| Crystal | Symmetry | System | Functional | Remark | Result | measured |
|---|---|---|---|---|---|---|
| monoclinic ordered WSe1.75Te0.25 | Cm | -1.2% isotropic strain within the (100) plane | PBE+D3(BJ) | - | unit-cell parameter a 26.65 Å; lattice constant b 3.268 Å; lattice parameter c 5.654 Å; mass density 9.769 g/cm^3; average distance from each atom to its closest neighbor 2.545 Å; minimum first-shell coordination distance d_min of Te 2.705 Å | - |
| rhombohedral K4CdP2 | R-3m | lattice fixed to that of K4ZnP2 | DFT-PBE | doubtful | average high-frequency dielectric constant 4.917; zero-frequency electronic refractive index (directional average) 2.217 | - |
| trigonal PbSi5C5Sn | P3m1 | under 4 GPa pressure | rev-vdW-DF2 | doubtful | N(E) within ~0.4 eV of EF 0.129 states/eV per atom | - |
| tetragonal SrTiO3 | I4/mcm | -3% biaxial strain parallel to (001), zero out-of-plane strain | GLLB-SC | doubtful | direction-averaged hole mass mh (harmonic mean) 1.869 m_e | - |
| Co2Pt3Si10 | I4/mmm | +1.2% biaxial strain in the (001) plane | DFT-r2SCAN | - | out-of-plane strain ε⊥ for the (001) orientation -1.456 % | - |
| trigonal InGa2Sb3 | P3m1 | - | DFT-PBEsol | - | E_form -0.1 eV per atom | - |
| tetragonal ordered Sn0.5Si0.5O2 | I-4 | - | DFT-PBEsol | - | unit-cell parameter a 5.259 Å; lattice parameter c 7.736 Å; mass density 3.273 g/cm^3; average distance from each atom to its closest neighbor 1.684 Å | - |
| monoclinic PbCdS2O6 | Pm | +1.5% biaxial strain parallel to (001), zero out-of-plane strain | DFT-PBEsol | - | average distance from each atom to its closest neighbor 1.729 Å; minimum first-shell coordination distance d_min of O 1.532 Å; d_max from O to its first coordination shell 1.555 Å | - |
| orthorhombic Ag5VO4 | Pmn2_1 | - | PBE+U | - | highest spin magnetic moment among all atomic sites 0.000 Bohr magnetons | - |
| trigonal NbW2MoSe8 | P3m1 | - | DFT-r2SCAN | - | N(E) within ~0.4 eV of EF 0.203 states/eV per atom | - |
| rhombohedral TlInP2 | R3m | +2% isotropic strain within the (11-20) plane | MACE-MPA-0+D3(BJ) (machine-learned potential) | - | lowest Γ-point phonon frequency excluding acoustic modes (imaginary reported as negative) 44.45 cm⁻¹ | - |
| Hf2TiSe6 | R-3 | - | vdW-DF | - | computed band gap 0.0 eV | - |
| CuPt-type In0.5Al0.5P | - | under 0.5 GPa pressure | DFT-PBEsol | without LO-TO splitting | top zone-centre optical mode 421 cm⁻¹ | - |
| InAl2Sb3 | P3m1 | - | HSE06@PBE | - | computed lowest direct band-gap energy E_dir 1.356 eV | - |
| InGaS2 | R3m | on the lattice of InGaSe2 | MACE-MPA-0+D3(BJ) (machine-learned potential) | - | modulus of rigidity (Hill average) 16.11 GPa; modulus of elasticity (Hill average) 36.75 GPa; C11 65.06 GPa; C12 16.74 GPa; C13 -0.31 GPa; C33 20.97 GPa | - |
| hexagonal Ta2NbC3 | P-6m2 | -3% uniaxial strain parallel to [0001] | DFT-PBEsol | doubtful: the k-mesh, or the interpolation on it, may be too coarse | elastic strain energy 25.42 meV atom⁻¹; longitudinal stress in uniaxial tension (+) or compression (−) -23.11 GPa | - |
| rhombohedral ordered Hf0.5Zr0.5N | R-3m | -1.5% isotropic strain within the (0001) plane | DFT-PBEsol | - | volume per atom 11 Å^3/atom | - |
| hexagonal WN | P6_3mc | - | vdW-DF | - | E_form -0.3 eV per atom | WN (phase not stated): formation enthalpy -24 kJ/mol, or -0.124 eV/atom |
| rhombohedral NiAl6 | R-3m | -1.2% isotropic strain within the (0001) plane | DFT-PBEsol | - | volume per atom 15 Å^3/atom | - |
| tetragonal BaYAs | I4/mmm | -2% isotropic strain within the (110) plane | PET-OMAD-S (machine-learned potential) | - | volume per atom 26 Å^3/atom | - |
| hexagonal NaZnCO3F | P-6m2 | under 4 GPa pressure | vdW-DF-cx | doubtful | direction-averaged hole mass mh (harmonic mean) 2.505 m_e | - |
| orthorhombic ordered Mo0.75W0.25S2 | Imm2 | - | PET-OMat-S+D3(BJ) (machine-learned potential) | - | E_form -1.0 eV per atom | - |
| orthorhombic ZnGeN2 | Pna21 | -3% biaxial strain in the (001) plane | revPBE | - | electron effective mass 0.20 m_e | - |
| Hf4CP4 | I4/mmm | - | DFT-PBE | doubtful: it includes the strain energy of another functional's geometry | E_form -0.5 eV per atom | - |